| Formula | Symmetry | System | Method | Remark | Result | lab value |
|---|---|---|---|---|---|---|
| HfTi2Mo3N6 | P3m1 | - | r2SCAN | - | heat of formation -1.04 eV/atom | - |
| CsCu2Cl3 | Cmcm | - | PBE | doubtful | harmonic average of the effective mass of holes over crystal directions 4.739 m₀ | - |
| SnSi11 | C222 | -0.75% biaxial strain in the (001) plane | PBEsol | doubtful | strain energy Es 1.480 meV/atom | - |
| YAl3N4 | Cm | - | r2SCAN | doubtful: it includes the strain energy of another functional's geometry | heat of formation -1.50 eV/atom | - |
| ferroelectric LiTaO3 | R3c | -1.2% biaxial strain in the (11-20) plane | PBEsol | - | a 5.091 angstrom; unit-cell edge length c 13.57 angstrom; crystallographic density Dx 7.642 g cm⁻³; mean nearest-neighbour (NN) spacing 1.926 angstrom; shortest O–neighbor distance in the first coordination shell 1.903 angstrom; distance from O to its farthest first-shell neighbor 2.280 angstrom | unstrained LiTaO3 (R3c): a = 5.154, c = 13.784 Å (298 K, melt Ta/Li ratio 1.000), density = 7.45 g/cm³ (single crystal, trigonal 3m) |
| defect chalcopyrite CdAl2S4 | - | - | SCAN | doubtful | harmonic average of the effective mass of holes over crystal directions 1.864 m₀ | - |
| InVN2Cl2 | Cm | - | LDA | - | calculated bandgap energy 1.26 eV | - |
| TaMo3S8 | Imm2 | - | PBE+D3(BJ) | - | a 3.191 angstrom; lattice parameter b 23.89 angstrom; unit-cell edge length c 5.530 angstrom; crystallographic density Dx 5.714 g cm⁻³; mean nearest-neighbour (NN) spacing 2.410 angstrom; shortest Mo–neighbor distance in the first coordination shell 2.406 angstrom | - |
| InGaAl5As7 | Cm | -2% strain applied along the [010] axis | vdW-DF-C09 | - | harmonic average of the effective mass of holes over crystal directions 0.191 m₀ | - |
| CuIn2SnO6 | P-6m2 | +0.5% biaxial strain in the (0001) plane | CHGNet 0.3.0 (machine-learned potential) | - | V/N 13.1 Å³/atom | - |
| Li2MnTa3O8 | R3m | - | r2SCAN | - | magnetic moment 0.32 Bohr magnetons per atom | - |
| CdGa2S4 | I-4 | - | LDA | - | calculated direct gap Eg,dir 2.167 eV | smallest direct gap = 3.44 eV (optical absorption) |